Simulation summary

Q: What does PBEsol on r2SCAN+rVV10 geometries give for perovskite (SrZrO₃)_8 containing 1 substitutional Si at Zr positions (unstressed R3̄ structure, pseudo-cubic axes ordered a ≤ b ≤ c) (remark: not checked against measurements)?
A: The mean Born effective charge of Si along a is 4.76 e, the mean Born effective charge of Si along b is 4.76 e, the mean Born effective charge of Si along c is 4.76 e, the mean Born effective charge of O along a is -2.75 e, the mean Born effective charge of O along b is -2.75 e and the mean Born effective charge of O along c is -2.75 e.